Simulation summary

formula, symmetry, case, theory, remark, result
ruthenium monosilicide, "Pm-3m, cubic", "I bound to the Si vacancy, 8 Ru and 6 Si around the I atom, energy to form the vacancy counted, I2 gas as the I source, removed Si placed in a pure Si reservoir", r2SCAN+rVV10 on rescaled r2SCAN geometries, not checked against measurements, solution energy (without zero-point energy) 6.27 eV; solution energy (with zero-point energy from r2SCAN) 6.30 eV
tungsten mononitride, "Pm-3m, cubic", interstitial Fe (Fe_i), DFT-r2SCAN, not checked against measurements, solution energy (against bulk Fe) 0.61 eV
RuTi, "Pm-3m, cubic", Ti-site Ir (IrTi), PBEsol on r2SCAN geometries, not checked against measurements, solution energy (against bulk Ir and bulk Ti) 2.52 eV
Nb4N3, "I4/mmm, tetragonal", interstitial Zn (Zn_i), DFT-r2SCAN, not checked against measurements, solution energy (against bulk Zn) 3.75 eV